- reaction RuO(EtCp)* → RuO* + (EtCp)* on Ru(0001): rev-vdW-DF2 (remark: this method missed its lab check; DFT didn't follow the whole path) Ea from the adsorbed reactant 1.12 eV
- the reaction MoF3* → MoF2* + F* on Mo(110): RPBE//rev-vdW-DF2 Ea from the adsorbed reactant 0.53 eV
- hydrogen transfer from adsorbed BH2N(C(CH3)(NCH3))(CH3) to the Rh(111) surface leaving adsorbed BHN(C(CH3)(NCH3))(CH3): RPBE//rev-vdW-DF2 (remark: the top lies below the separated reactants or products) Ea from the adsorbed reactant -0.09 eV, transition-state energy referenced to the vapour-phase reactant -1.04 eV